| crystal | case | functional | remark | work function after adsorption [eV] |
|---|---|---|---|---|
| adsorbate-free Pt (111) facet | adsorbed product of the step AlMe2* → AlMe* + Me* (earlier: AlMe3 monomer dissociates at its bond to Me), θ = 0.94 nm⁻² | r2SCAN on r2SCAN+rVV10 geometries | one Me had left the Al atom beforehand, which the equation doesn't show; the program warned about the relaxation's electronic state; the product may have lower forms | 5.13 |